DFT results

crystal, symmetry, functional, formation energy from the elements [eV per atom]
Ni5Hf, "Cmmm, #65", hybrid DFT (HSE06), -0.19